DFT results

| Crystal | System | Functional | Result |
|---|---|---|---|
| the intermediate in the aqueous cleavage of the Si-Ge bond of SiH2(OH)-GeH3 (a cluster model of SiGe) by HF with H3O⁺ | 3 further explicit waters, etchant at 1 mol/L, its parts already together, associative path; at this point: adduct | B3LYP-D4/C-PCM | Si-Ge distance (bond to the leaving group) 2.497 Å; Si-F distance (new bond) 1.852 Å; angle between the new bond and the bond to the leaving group 180 degrees |
| first intermediate in the aqueous cleavage of the Si-Ge bond of Si(GeH3)(OH)2-GeH3 (a cluster model of SiGe) by water | 4 further explicit waters, in pure water, associative path; at this point: adduct | B3LYP-D4/C-PCM | Si-Ge distance (bond to the leaving group) 2.520 Å |
| first transition state in the aqueous cleavage of the Si-Ge bond of Si(OH)2-Ge on an edge of a ten-atom cage cut from silicon and capped with H, as on a (100) face, with Si elsewhere (a cluster model of SiGe) by water | 3 further explicit waters, in pure water, associative path; at this point: Si-O forms | B3LYP-D4/C-PCM | Si-Ge distance (bond to the leaving group) 2.470 Å; magnitude of the imaginary frequency 107 cm-1; Si-O distance (forming bond) 2.278 Å; angle between the forming bond and the bond to the leaving group 174 degrees |
| wet-etch intermediate for aqueous NH3-aided hydrolytic cleavage of the Si-Ge bond in Si(GeH3)2(OH)-GeH3, a cluster model of SiGe | 3 further explicit waters, etchant at 1 mol/L, direct path with no adduct; at this point: with the bond broken and a new group on the center | B3LYP-D4/C-PCM | Si-Ge distance (bond to the leaving group) 4.232 Å |
| Si(GeH3)(SiH3)(OH)-GeH3 SiGe cluster at the second transition state of aqueous HO2⁻ oxidation of its Si-Ge bond | 3 further explicit waters, etchant at 1 mol/L, multistep oxidation; at this point: Ge-O forms, Si-Ge breaks, O-O breaks and H transfer | B3LYP-D4/C-PCM | Si-Ge distance (bond to the leaving group) 2.610 Å; magnitude of the imaginary frequency 409 cm-1 |
| first intermediate in the aqueous cleavage of the Si-Ge bond of SiH(GeH3)(OH)-GeH3 (a cluster model of SiGe) by F⁻ with NH4⁺ | 3 further explicit waters, etchant at 1 mol/L, its parts already together, associative path; at this point: adduct | B3LYP-D4/C-PCM | Si-Ge distance (bond to the leaving group) 2.399 Å; Si-F distance (new bond) 1.877 Å; angle between the new bond and the bond to the leaving group 86 degrees |
| first intermediate in the aqueous cleavage of the Si-Ge bond of SiH3-GeH3 (a cluster model of SiGe) by OH⁻ with N(CH3)4⁺ | 3 further explicit waters, etchant at 1 mol/L, its parts already together, associative path; at this point: adduct | B3LYP-D4/C-PCM | Si-Ge distance (bond to the leaving group) 2.783 Å; Si-O distance (new bond) 1.781 Å; angle between the new bond and the bond to the leaving group 175 degrees |
| second intermediate in the cleavage of the Si–Ge bond of the SiGe cluster model SiH2(GeH3)-GeH3 by HF2⁻ in aqueous solution | 4 further explicit waters, etchant at 1 mol/L, associative path; at this point: with the bond broken and a new group on the center | B3LYP-D4/C-PCM | Si-Ge distance (bond to the leaving group) 3.552 Å; Si-F distance (new bond) 1.679 Å; angle between the new bond and the bond to the leaving group 161 degrees |
| the first transition state in the aqueous oxidation of the Si-Ge bond of SiH2(GeH3)-GeH3 (a cluster model of SiGe) by H2O2 | 6 further explicit waters, etchant at 1 mol/L, multistep oxidation; at this point: Si-O forms and H transfer | B3LYP-D4/C-PCM | Si-Ge distance (bond to the leaving group) 2.402 Å; magnitude of the imaginary frequency 64 cm-1; Si-O distance (forming bond) 2.033 Å; angle between the forming bond and the bond to the leaving group 85 degrees |
| first transition state in the aqueous oxidation of the Si-Ge bond of SiH(OH)2-GeH3 (a cluster model of SiGe) by H2O2 with NH3 | 3 further explicit waters, etchant at 1 mol/L, its parts already together, multistep oxidation; at this point: Si-O forms and H transfer | B3LYP-D4/C-PCM | Si-Ge distance (bond to the leaving group) 2.395 Å; magnitude of the imaginary frequency 439 cm-1; Si-O distance (forming bond) 2.184 Å; angle between the forming bond and the bond to the leaving group 80 degrees |
| the fourth intermediate in the aqueous cleavage of the Si-Ge bond of SiF3-Ge(SiH3)3 (a cluster model of SiGe) by F⁻ | 3 further explicit waters, etchant at 1 mol/L, associative path; at this point: with the bond broken and a new group on the center | B3LYP-D4/C-PCM | Si-Ge distance (bond to the leaving group) 4.990 Å; Si-O distance (new bond) 1.675 Å; angle between the new bond and the bond to the leaving group 54 degrees |